First-principles data

| crystal | system | functional | remark | result |
|---|---|---|---|---|
| an isolated pair of neutral K and Os atoms | lowest electronic state found, relative to the separate atoms | scalar-relativistic MP2 | not checked against measurements; lacks spin-orbit coupling, which matters here | interatomic potential at 1.6 Å 8.667 eV; interatomic potential at 1.8 Å 3.426 eV; interatomic potential at 2 Å 1.467 eV; interatomic potential at 2.2 Å 0.204 eV; interatomic potential at 2.4 Å -0.532 eV |
| pair of neutral Te and Hg atoms in vacuum | zero of energy at infinitely separated atoms, lowest electronic state obtained | scalar-relativistic Hartree-Fock | not checked against measurements | interatomic potential at 0.9 Å 565.6 eV; interatomic potential at 1 Å 362.2 eV; interatomic potential at 1.1 Å 231.5 eV; interatomic potential at 1.2 Å 148.8 eV; interatomic potential at 1.3 Å 96.60 eV; interatomic potential at 1.4 Å 63.27 eV |
| pair of neutral Br and Ta atoms in vacuum | zero of energy at infinitely separated atoms, lowest electronic state obtained | scalar-relativistic CCSD(T) | not checked against measurements; lacks spin-orbit coupling, which matters here; less sure, as one determinant describes the pair poorly | interatomic potential at 1.8 Å 2.747 eV; interatomic potential at 2 Å -1.652 eV; interatomic potential at 2.2 Å -3.284 eV |
| pair of neutral Rb and Lu atoms in vacuum | zero of energy at infinitely separated atoms, lowest electronic state obtained | scalar-relativistic Hartree-Fock | not checked against measurements | interatomic potential at 2.4 Å 2.834 eV; interatomic potential at 2.6 Å 1.651 eV; interatomic potential at 2.8 Å 0.922 eV; interatomic potential at 3 Å 0.464 eV; interatomic potential at 3.25 Å 0.142 eV |
| isolated Co⁰–Co⁰ atom pair | zero of energy at infinitely separated atoms, lowest electronic state obtained | scalar-relativistic PBE0 | not checked against measurements | interatomic potential at 0.25 Å 7816.9 eV; interatomic potential at 0.3 Å 5046.6 eV; interatomic potential at 0.35 Å 3437.4 eV; interatomic potential at 0.4 Å 2419.5 eV; interatomic potential at 0.45 Å 1656.4 eV; interatomic potential at 0.5 Å 1151.4 eV |
| pair of neutral La and Hg atoms in vacuum | zero of energy at infinitely separated atoms, lowest electronic state obtained | scalar-relativistic MP2 | not checked against measurements | interatomic potential at 2.8 Å -0.046 eV; interatomic potential at 3 Å -0.149 eV |
| pair of neutral Cr and W atoms in vacuum | zero of energy at infinitely separated atoms, lowest electronic state obtained | scalar-relativistic LDA | not checked against measurements | interatomic potential at 0.3 Å 9807.5 eV; interatomic potential at 0.35 Å 6524.0 eV; interatomic potential at 0.4 Å 4428.5 eV; interatomic potential at 0.45 Å 3078.8 eV; interatomic potential at 0.5 Å 2198.5 eV; interatomic potential at 0.6 Å 1186.8 eV |
| pair of neutral B and Tl atoms in vacuum | zero of energy at infinitely separated atoms, lowest electronic state obtained | scalar-relativistic MP2 | not checked against measurements | interatomic potential at 0.2 Å 6431.2 eV; interatomic potential at 0.3 Å 2632.9 eV; interatomic potential at 0.35 Å 1792.0 eV; interatomic potential at 0.4 Å 1256.7 eV; interatomic potential at 0.45 Å 909.4 eV; interatomic potential at 0.5 Å 676.8 eV |